With r2SCAN molecular dynamics, we obtain for the recoil ejection of Zn(SH) from the surface of zinc-blende ZnS(110), with one H2S for each top Zn, a third of them split into SH and H (kick along the outward normal to the group Zn(SH) as a whole, which has 3 Zn-S bonds to the surface and whose Zn lies 2.71 Å below the highest atom, 1.22 nm² cell at 0 K, one trajectory after a recoil of 10.83 eV) a restoring force on the Zn(SH) group at t = 92.92 fs of 1.86 eV/Å, a restoring force on the Zn(SH) group at t = 112.72 fs of 1.75 eV/Å, a restoring force on the Zn(SH) group at t = 134.72 fs of 1.28 eV/Å, a restoring force on the Zn(SH) group at t = 161.12 fs of 1.03 eV/Å, a restoring force on the Zn(SH) group at t = 191.92 fs of 0.75 eV/Å and a restoring force on the Zn(SH) group at t = 229.32 fs of 0.48 eV/Å.